Simulation summary

1. low-cristobalite SiO₂(101) (single-silanol coverage: 4.9 nm⁻²), loss peak (mostly the O-H stretch of OH bonded to Si) in the infrared difference spectrum (after less before, reacting groups only, field normal to the surface, 20 cm-1 line width) of the step O-H* + Si(nPr)Cl3 → O-Si(nPr)Cl2* + HCl, 1.6 nm² cell: r2SCAN+rVV10 (remark: such values missed their lab check in r2SCAN+rVV10; the product may have lower forms) ω_harm 3777 cm-1
2. β-Si₃N₄(0001) covered with NH₂ (6.0 nm⁻²) and NH (6.0 nm⁻²), band of the N-H stretch of weakly hydrogen-bonded NH bonded to two Si (2 modes per cell) at the reacting site before the step N-H* + MoCl5 → N-MoCl4* + HCl, 1.5 nm² cell: r2SCAN+rVV10 (remark: such values missed their lab check in r2SCAN+rVV10) ω_harm (intensity-weighted mean) 3394 cm-1, harmonic wavenumber ν̃ of the deuterated analogue (D instead of H) 2479 cm-1
3. Si (001) (2×1 phase, H-capped elsewhere), gain peak (mostly the symmetric Si-H stretch of SiH3 bonded to Ge) in the infrared difference spectrum (after less before, reacting groups only, field normal to the surface, 20 cm-1 line width) of the step SiH3Cl(g) → SiH3* + Cl* (at the two atoms of one dimer (bare Ge and bare Ge)), 2.4 nm² cell: r2SCAN+rVV10 (remark: the product may have lower forms) ω_harm 2203 cm-1
4. gallium mononitride (GaN), Ga-site B complexed with a H interstitial defect, charge +1, Cs symmetry, local vibrational mode: the 13th highest of 13, in a phonon gap: r²SCAN (remark: its lab check passed, but had no case like this) harmonic vibrational wavenumber 388 cm-1, harmonic LVM frequency for ¹⁰B instead of ¹¹B at the defect B site 392 cm-1, harmonic frequency ω with nitrogen-15 substituted for one nitrogen-14 atom at a distance of 1.52 Å from the defect's boron 384 cm-1
5. bixbyite diindium trioxide, O-site C complexed with O-site C, charge +4, C1 symmetry, local vibrational mode: the highest of 6 found about its light atoms, shared by the defect's C and C: RPBE at r2SCAN's lattice (remark: its lab check passed, but had no case like this; further local modes may be missing) harmonic vibrational wavenumber 1387 cm-1
6. monoclinic hafnium(IV) oxide, O-site C complexed with a H interstitial defect, charge +3, at a 3-fold site of O, C1 symmetry, local vibrational mode: the 3rd highest of 5, a bend or wag of H across its bond to C: PBEsol at r2SCAN's lattice harmonic vibrational wavenumber 1103 cm-1
7. hafnium zirconate (HfZrO₄) [Pc], Hf-site Y complexed with a H interstitial defect, polar orthorhombic phase, Hf and Zr in alternate (001) planes, charge -2, C1 symmetry, local vibrational mode: the 2nd highest of 3: PBEsol at r2SCAN's lattice harmonic vibrational wavenumber 1166 cm-1
8. Si2N2O [Cmc21], N on O's site next to O on N's site, charge 0, C1 symmetry, local vibrational mode: the 2nd highest of 2, in a phonon gap: HSE06 at r2SCAN's lattice (remark: its lab check passed, but had no case like this; may lie within the host's longitudinal optical band) harmonic vibrational wavenumber 808 cm-1